Calculations on CaLaZn in I4mm (+1.6% uniaxial strain along [100]) with PBEsol yield a D(E) averaged from about 0.2 eV below to about 0.2 eV above EF of 0.838 states/eV per atom, an avg. Fermi velocity vF of 2.836 10⁵ m/s, a ΔE vs. the undeformed cell of 1.096 meV per atom and a uniaxial stress (+ tensile, − compressive) of 0.741 GPa.
Calculations on Sc4GeAsTe2 in P2/m with OFR2 yield a D(E) averaged from about 0.2 eV below to about 0.2 eV above EF of 0.325 states/eV per atom.
Calculations on CoPt3 in Pm-3m (spins up-up-down-down) with r2SCAN yield a D(E) averaged from about 0.4 eV below to about 0.4 eV above EF of 1.128 states/eV per atom, a largest local spin magnetic moment μ_spin of 2.289 μ_B and a ΔE with respect to the parallel-spin start of 159.1 meV per Co atom. Experiment gives CoPt3 (L1_2 ordered, Pm-3m) an ordered moment of 1.64 μB (for Co, bulk, chemically ordered, polarized neutron scattering).
With PBEsol, we obtain for NiAl4 in I4/m (+2.4% biaxial strain in the (001) plane) a D(E) averaged from about 0.2 eV below to about 0.2 eV above EF of 0.423 states/eV per atom, a ΔE vs. the undeformed cell of 7.943 meV per atom and an avg. in-plane stress (+ = tension) of 3.443 GPa.
Calculations on ordered CrSeCl0.5I0.5 in Pmm2 (+1% biaxial strain in the (001) plane) with PBEsol+DMFT yield a maximum long-time d-shell magnetic moment in the paramagnetic phase of 3.278 μ_B and a max. instantaneous d moment of 3.478 μ_B.
Calculations on Li2BaNb2O7 in I4/mmm with PBEsol yield a cell volume per atom of 11.9 Å3/atom.
With PBEsol, we obtain for Cs2PbTe2 in Ibam (-1.2% biaxial strain in the (001) plane) (remark: doubtful) an electron effective mass of 1.20 m0.
Calculations on Fe3Ni2 in P-3m1 with PBEsol+DMFT yield a calculated VBM–CBM gap of 0.00 eV.
Calculations on K2GeF6 in Fm-3m with HSE06 yield a calculated smallest direct gap of 8.769 eV.
Calculations on ordered VPtS3Te0.5Se0.5 in P1 with LDA yield a net spin moment of 0.15 μB per atom.
Calculations on SnSi2O6 in C222 (P2 order with 67% unlike pairs) with LDA (remark: doubtful: it includes the strain energy of another functional's geometry) yield an E_rel (reference: C222 ordering, 67% unlike pairs) of 18.91 meV per atom.
Calculations on LuSbO4 in I41/amd with SCAN yield a median photon energy of the optical transitions of 8.803 eV.
Calculations on CoAl4Ni2Cu in P4mm with PBEsol yield a density of 6.072 g cm⁻³, a ⟨dNN⟩ of 2.475 Å, a unit-cell edge length a of 2.876 Å, a unit cell dimension c of 11.50 Å and a mean Al-site bond distance (CN = 12) of 2.610 Å.
With TM, we obtain for Ta2NbWSe8 in Pmm2 (+4.5% biaxial strain in the (010) plane, other dimensions held) a D(E) averaged from about 0.4 eV below to about 0.4 eV above EF of 0.607 states/eV per atom.
With r2SCAN, we obtain for BaNbF6 in Fm-3m a density of 2.998 g cm⁻³, a ⟨dNN⟩ of 2.057 Å, a unit-cell edge length a of 9.137 Å and a mean Ba-site bond distance (CN = 6) of 2.587 Å.
With r2SCAN, we obtain for MnCo6 in C2/m (remark: doubtful: it includes the strain energy of another functional's geometry) a formation enthalpy of 0.04 eV atom⁻¹.
Calculations on ordered Ga0.5Al0.5Se in P-6m2 (-3% biaxial strain in the (0001) plane, other dimensions held) with r2SCAN+D3(BJ) (remark: doubtful) yield an electron effective mass of 0.59 m0.
With PBEsol, we obtain for Y2Co6Al3B in P-6m2 (-3% uniaxial strain along [0001]) (remark: doubtful) a net spin moment of 0.00 μB per atom.
With HSEsol, we obtain for Bi2VAlO6 in P4/mmm a net spin moment of 0.19 μB per atom.
With HLE17, we obtain for AlAu3O6 in C2/m (-0.5% uniaxial strain along [010]) a calculated VBM–CBM gap of 0.94 eV.
With r2SCAN, we obtain for MgO in P3m1 a density of 2.832 g cm⁻³, a ⟨dNN⟩ of 1.971 Å, a unit-cell edge length a of 3.238 Å, a unit cell dimension c of 13.02 Å and a mean Mg-site bond distance (CN = 4) of 1.973 Å. Experimentally, MgO (periclase, cubic, Fm-3m) has a density of 3.6 g/cm³.
With rev-vdW-DF2, we obtain for Pt2ZnPb2 in P-3m1 a cell volume per atom of 22.1 Å3/atom.
Calculations on CuCr2S4 in Fd-3m (started as Fd-3m) with SCAN yield a net spin moment of 0.74 μB per atom. As measured, CuCr2S4 (Fd-3m) has a saturation moment per atom of 0.71 μB (spinel).
With PBEsol, we obtain for ordered BeSiP1.5As0.5 in Pm (P1 order with 50% unlike pairs) a ΔE relative to the C2 configuration of 71.32 meV per atom.
With TM, we obtain for TiCoCu in I4mm a D(E) averaged from about 0.2 eV below to about 0.2 eV above EF of 0.696 states/eV per atom, an avg. Fermi velocity vF of 2.316 10⁵ m/s, a spin polarisation of the electronic states near the Fermi level of -43.90 % and a largest local spin magnetic moment μ_spin of 0.914 μ_B.
Calculations on Pt7Pb in Fm-3m (+1% biaxial strain in the (110) plane) with EAM (force field) yield a ΔE vs. the undeformed cell of 0.718 meV per atom and an avg. in-plane stress (+ = tension) of 0.739 GPa.
With r2SCAN+rVV10, we obtain for Os4Au5 in I4/mmm a formation enthalpy of 0.52 eV atom⁻¹.
Calculations on Zr2O in P-3m1 with HSE06 yield a cell volume per atom of 15.9 Å3/atom.
Calculations on AgCdSeF in P4/nmm with TM yield a D(E) averaged from about 0.2 eV below to about 0.2 eV above EF of 0.120 states/eV per atom.
Calculations on Cu2MoCl6 in R-3 (+0.75% biaxial strain in the (0001) plane) with r2SCAN+D3(BJ) yield a D(E) averaged from about 0.2 eV below to about 0.2 eV above EF of 0.503 states/eV per atom, a spin polarisation of the electronic states near the Fermi level of 99.95 %, a largest local spin magnetic moment μ_spin of 2.040 μ_B, a ΔE vs. the undeformed cell of 0.323 meV per atom and an avg. in-plane stress (+ = tension) of 0.489 GPa.
With HSE06, we obtain for corundum-type In2S3 (-1% uniaxial strain along [11-20]) a calculated smallest direct gap of 1.711 eV, a ΔE vs. the undeformed cell of 0.596 meV per atom and a uniaxial stress (+ tensile, − compressive) of -0.833 GPa. As measured, unstrained In2S3 (β, I41/amd) has a smallest direct gap of 2.03 eV (300 K, optical).
With optB88-vdW, we obtain for CsSnI2Br in Pmmm a formation enthalpy of -1.37 eV atom⁻¹.